{"formula": "SiGe5C4", "sg": "Cm", "xc": "DFT-r2SCAN", "remark": "doubtful: it includes the strain energy of another functional's geometry", "formation energy referenced to the Cm phases of Si3C2 and Ge3C2 [meV/atom]": 52.93}